{"formula": "α-cristobalite SiO2(101) with 4.9 single silanols per nm²", "case": "reaction OH* + aniline → NHPh* + H2O, 1.63 nm² cell, gas at 10 Pa", "xc": "transition-state theory on optB88-vdW//r2SCAN+rVV10", "remark": "not checked against measurements", "Arrhenius activation energy for product desorption into the gas phase at 250 °C [eV]": 0.50, "log10 of the first-order rate constant for desorption of the gaseous product in s⁻¹ at 250 °C": 11.3}